First-principles data

compound	system	theory	remark	shortest O-Ru contact [Å]	oxygen solute charge by Bader partitioning [e]	volume of the Voronoi polyhedron around the O solute [Å^3]
O_i at the asymmetric 22° GB (10 -9 -1 7)/(5 -11 6 7), hcp Ru	site at rank 3 of 136 in descending stability according to a machine-learned interatomic potential, solute atoms per area 0.84 nm⁻²	r2SCAN	the solute changed the boundary's structure	2.03	-0.98	10.6